WTi2O6 (space group No. 162) | DFT (LDA) | net spin moment: 0.04 μB/atom
Mg2VSb3 (space group No. 36), using the Mg2PSb3 cell parameters | hybrid DFT (HSE06) | net spin moment: 0.38 μB/atom
Fe4Co8Ga3Si (space group No. 221) | MS1 | net spin moment: 1.31 μB/atom
Sc2MnAg (space group P4/mmm) | DFT (r2SCAN) | net spin moment: 0.49 μB/atom
TaCrIrNi (space group No. 47) | PBEsol+SOC | net spin moment: 0.03 μB/atom
MnPd4 (space group P-1), +1% uniaxial strain along [010] | SCAN+rVV10 | net spin moment: 0.00 μB/atom
LaCo (space group No. 194), (0001) in-plane biaxial strain of -1% | PBEsol+SOC (remark: doubtful) | net spin moment: 0.25 μB/atom
MnFe4Pt3 (space group Pmm2), on the lattice of MnFe4Ni3 | hybrid DFT (HSE06) (remark: doubtful: it relaxed to a cell whose proportions differ from the given one's by over 8%) | net spin moment: 2.22 μB/atom
Ca3Fe2O4Cl2 (space group No. 139) | DFT (r2SCAN) | net spin moment: 0.68 μB/atom
CrIr3 (space group No. 194), +2.25% uniaxial strain parallel to [0001] | DFT (r2SCAN) | net spin moment: 0.25 μB/atom
Fe3Co (space group No. 71), (010) in-plane biaxial strain of +4.5% | DFT (r2SCAN) | net spin moment: 2.54 μB/atom; vs measured: unstrained Fe3Co (phase not stated): saturation moment per atom = 2.5 μB (approximate peak value of Fe-Co alloys near this composition)
In2CuVS4 (space group No. 38) | DFT (PBEsol) | net spin moment: 0.24 μB/atom
LiCrS2 (space group C2/m), at 1.5 GPa | DFT (PBEsol) | net spin moment: 0.00 μB/atom
CoFe3Ni4 (space group P4/mmm), +4.5% shear strain between [100] and [001] | DFT (PBEsol) (remark: doubtful) | net spin moment: 1.47 μB/atom
Cr2TiW2N5 (space group No. 156), 5% unlike-species pairs, P3m1 ordering | DFT (r2SCAN) | net spin moment: 0.26 μB/atom
Y6IrO12 (space group No. 148), +3% uniaxial strain parallel to [0001] | hybrid DFT (HSE06) | net spin moment: 0.16 μB/atom